Computed values

cubic indium oxide, In-site vacancy (V_In), charge +1, spin 1, on the In site with 6 O at a mean 2.19 Å, about C1 symmetry, nucleus: In with 5 O at 2.10 to 2.19 Å, 4.58 Å from the atom with the most spin, mean of 2 alike | PBEsol on HSE06 geometries (remark: a lower, rearranged state exists; the state is in doubt) | ¹¹⁵In nuclear quadrupole coupling constant 276 MHz | Voronoi spin population of the atom 0.000 electrons
IGZO [P2/m], Mg-on-Zn substitution next to an O interstitial (Mg_Zn–O_i), Ga and Zn ordered in rows, charge +1, spin 1/2, about Cs symmetry, nucleus: In with 6 O at 2.08 to 2.24 Å, 2.23 Å from the atom with the most spin, mean of 2 alike | PBEsol on HSE06 geometries | ¹¹⁵In nuclear quadrupole coupling constant 187 MHz | Voronoi spin population of the atom -0.001 electrons